compound & system & theory & remark & result \\
\hline
the reaction IrH(PF3)4(g) + 5/2 (CH3)2NNH2(g) → Ir(s) + 2 HN(CH3)2(g) + 4 PF3(g) + HCN(g) + 2 NH3(g) & - & rev-vdW-DF2 & this method missed its lab check, putting depositions too far uphill & reaction energy without zero-point or thermal corrections 0.51 eV; Gibbs reaction energy at 200 °C, all gases at 1 bar each -4.06 eV; Gibbs reaction energy at 300 °C, all gases at 1 bar each -4.93 eV; Gibbs reaction energy at 400 °C, all gases at 1 bar each -5.80 eV \\
gas-phase ion-pair formation e⁻ + Si(NH2)(OMe)3 → Si(OMe)3⁺ + NH2⁻ + e⁻ & - & PBE0-D3(BJ)//ωB97X-D3(BJ) & not checked against measurements & thermodynamic energy threshold E$_{thr}$ at 0 K 10.36 eV \\
gaseous IrMe⁺ & quartet, cation of: methyliridium & r2SCAN-D4//ωB97X-D3(BJ) & the doublet is spin-contaminated, so the true gap may differ much & doublet–quartet electronic energy gap (E$_D$ − E$_Q$) 0.45 eV \\
H$_2$S/porous h-BN (one molecule, free-standing monolayer, one six-atom ring removed, one H on each of the 6 pore-edge atoms) & - & HSE06-D3(BJ) on r2SCAN+rVV10 geometries & r2SCAN+rVV10 missed its lab check on the few such cases measured; partly strain, at r2SCAN+rVV10's lattice constant & ΔE (free gas → permeation TS) 2.16 eV; permeation barrier from the physisorbed state 2.37 eV \\
gas-phase reaction AlCl3 + HF → AlFCl2 + HCl & - & transition-state theory on r2SCAN-D4//PBE0-D3(BJ) & not checked against measurements; the saddle lies below the separated products; the reactants first form a complex; the barrier from the reactants' complex may be much higher; at the collision or kT/h limit & log10 of the pseudo-first-order rate coefficient (s⁻¹) at 200 °C under 100 Pa of the co-reactant 7.0; log10 of the pseudo-first-order rate coefficient (s⁻¹) at 300 °C under 100 Pa of the co-reactant 6.9; log10 of the pseudo-first-order rate coefficient (s⁻¹) at 400 °C under 100 Pa of the co-reactant 6.9 \\
bare TiN(100) slab & inhibitor layer of 1,3-dimethylimidazol-2-ylidene (bound by IMe → C5H7N2* + ½ H2), slab cell with a surface area of 1.78 nm² & r2SCAN+rVV10 & this method missed its lab check on layers' densities and losses & reaction energy per added molecule from 3.4 to 3.9 per nm² -0.03 eV \\
HexSH adsorbed on amorphous HfO2 with 6.7 OH per nm² & non-dissociative adsorption, θ = 0.84 nm⁻² & ωB97M-V//r2SCAN+rVV10 & not checked against measurements; one small patch, and a learned potential made the glass & E$_{ads}$ (negative for stable adsorption) -1.34 eV \\
gas-phase reaction AlH(N(CH3)2)2 → AlH2(N(CH3)2) + CH3NCH2 & - & rev-vdW-DF2//PBE0-D3(BJ) & the same calculation in ωB97M-V missed its lab check & reaction enthalpy at 298 K 157.1 kJ/mol \\
Cu2O(100) with 5.6 bridging OH per nm² (a model of copper's native oxide) & tricarbonyl(trimethylenemethane)ruthenium adsorbed on a full inhibitor layer of ethanol (bound by EtOH + OH* → C2H5O* + H2O; 5.6 per nm²), less one molecule per cell,, 1.43 nm² cell & HSE06-D3(BJ)//r2SCAN+rVV10 & not checked against measurements & adsorption energy for molecular (undissociated) adsorption, negative if favorable -0.68 eV \\
bare Mo(110) slab & C atom (in C2H4; bonded to 2 H and C, and to 3 Mo of the surface) of the adsorbed product of the step Et* → CH2=CH2* + H* (earlier: Et is adsorbed alone), adsorbate coverage of 0.89 per nm² & RPBE ΔSCF on r2SCAN+rVV10 geometries & not checked against measurements; the product may have lower forms & chemical shift of the carbon 1s binding energy relative to C with 3 H and one C as neighbours in C$_2$H$_6$ vapour after adding the work function of the surface without adsorbate -1.87 eV \\
aqueous [TiO(C2F3O2)(OH)(H2O)3] & octahedral, singlet, ligand bound by 1 carboxyl O; ligand, in any protonation state: trifluoroacetate & B3LYP-D4/C-PCM with 12 explicit outer waters & - & avg. d(Ti–O_carboxyl) 2.101 angstrom; average Ti–O distance to the oxo ligands 1.660 angstrom; average Ti–OH bond length 1.894 angstrom; average Ti–O distance to the coordinated water molecules 2.236 angstrom; count of donated hydrogen bonds to outer-sphere water 6; count of accepted hydrogen bonds from outer-sphere water 4 \\
amorphous SiO$_2$ film surface with an areal OH density of 4.1/nm² & reaction OH* + nPrCOOH → C4H7O2* + H2O (nPrCOOH = butanoic acid), 1.45 nm² supercell, gas pressure 10 Pa & transition-state theory on HSE06-D3(BJ)//r2SCAN+rVV10 & r2SCAN+rVV10 missed its lab check on sticking probabilities; one patch of a glass that a learned potential made; the slab has a lower form & log10 of net reaction events per site per second at 150 °C, disregarding competing reactions -0.1; log10 of net reaction events per site per second at 250 °C, disregarding competing reactions 0.3; log10 of net reaction events per site per second at 350 °C, disregarding competing reactions 0.0; log10 of net reaction events per site per second at 450 °C, disregarding competing reactions -0.2 \\
bare Ru(0001) slab & C atom (in CO; bonded to O, and to Ru of the surface) of the adsorbed product of the step Ni(CO)4 → Ni(CO)3* + CO*, adsorbate coverage of 0.99 per nm² & r2SCAN+rVV10 & the product may have lower forms & C–O bond length 1.15 angstrom; carbon–ruthenium bond distance to the surface 1.88 angstrom; vertical distance above the highest heavy atom of the adsorbate-free surface 2.0 angstrom \\
SiCl$_3$CH$_3$* -> SiCl$_2$CH$_3$* + Cl* on RhSi(011) with the MnP structure, Si-terminated, in the b < a < c setting & - & optB88-vdW//rev-vdW-DF2 & the same calculation in rev-vdW-DF2 missed its lab check & transition-state energy relative to the adsorbed reactant 1.09 eV; E$_{TS}$ − E(gas-phase reactant) 0.50 eV \\
beta-Si$_3$N$_4$ & Ge-vacancy pair (GeSi–VN), charge -2, spin 1/2, on the N site with 3 Si at a mean 1.74 Å, about Cs symmetry, nucleus: Si with 3 N at 1.75 to 1.80 Å and 1 Ge at 2.43 Å, 2.43 Å from the atom with the most spin, mean of 2 alike & HSE06 hybrid DFT & - & atomic spin population (Voronoi partitioning) 0.118 electrons; atomic s spin population ρ$_s$ (PAW sphere) 0.017 electrons; spin-up minus spin-down p occupation in the atom's PAW sphere 0.024 electrons; d-projected spin magnetization within the atom's PAW sphere 0.006 electrons \\
Si solute atom at a CSL interface of Cu(111) and Ru(0001) & 1 solute per 0.72 nm², 13:12 surface unit cell match, twist angle 16.1°, Ru strain -2.7% and -2.7% & DFT (PBEsol) & the same calculation in r2SCAN missed its lab check; an idealized interface, with no sites tried inside the Ru; the conductor would break within itself first & free-surface minus interface segregation energy per solute atom (Rice-Wang, negative = embrittling), with the solute on the Ru fracture surface 0.26 eV \\